Computed values

With DFT (PBEsol), we obtain for Ta<sub>Nb</sub> in Hf<sub>2</sub>NbSb (No. 123) (on 1 of 8 sublattice sites) a density of states within about 0.4 eV of the Fermi energy of 0.662 states/eV per atom.

With N12, we obtain for Nb<sub>Zr</sub> in ZrNiGa (No. 189) (on 1 of 9 sublattice sites) a density of states within about 0.4 eV of the Fermi energy of 0.542 states/eV per atom.

With SG4, we obtain for La2Cu4Ge3As (P4mm) a density of states within about 0.4 eV of the Fermi energy of 0.260 states/eV per atom.

Calculations on Pt<sub>Nb</sub><sup>0</sup> (site 2 of 6) in Nb<sub>14</sub>PtSn (No. 65) (supercell of 32 atoms) with HSE06 hybrid DFT yield a density of states within about 0.4 eV of the Fermi energy of 0.710 states/eV per atom.

With r2SCAN meta-GGA, we obtain for Ti9Ge2Te16 (Cm) (close pair) a density of states within about 0.4 eV of the Fermi energy of 0.474 states/eV per atom.

Calculations on Sn<sub>Ca</sub><sup>0</sup> (9-fold site) in Ca<sub>5</sub>Sn<sub>2</sub>Sb (No. 140) (supercell of 32 atoms) with r2SCAN meta-GGA yield a density of states within about 0.4 eV of the Fermi energy of 0.313 states/eV per atom.

With DFT-LDA, we obtain for V<sub>2</sub>Ni<sub>8</sub>AlGa (No. 2) a density of states within about 0.4 eV of the Fermi energy of 0.849 states/eV per atom.

Calculations on V<sub>La</sub><sup>0</sup> (17-fold site) in Mg<sub>4</sub>La<sub>2</sub>RhAg (No. 38) (supercell of 32 atoms) with HSE06 hybrid DFT yield a density of states within about 0.4 eV of the Fermi energy of 0.537 states/eV per atom.